Simulation summary

## AlW3V4 in Pmmm, no. 47
r2SCAN results
total magnetic moment per atom: 0.00 μB per atom

## Bi4CaO9 in P2/c, no. 13
r2SCAN results
total magnetic moment per atom: 0.00 μB per atom

## Ti4SiC2 in Cmcm
r2SCAN results
total magnetic moment per atom: 0.00 μB per atom

## Ba3TiO5 in P4/ncc
r2SCAN results
total magnetic moment per atom: 0.00 μB per atom

## Lu3SbO7 in Cmcm, no. 63
r2SCAN results
total magnetic moment per atom: 0.00 μB per atom

## CaC2-III
r2SCAN results
total magnetic moment per atom: 0.00 μB per atom

## AuNb in P4/nmm, no. 129
r2SCAN results
remark: the magnetic order is undecided
total magnetic moment per atom: 0.00 μB per atom

## Sc6TeSe3 in P21/m, no. 11
PBEsol results
total magnetic moment per atom: 0.00 μB per atom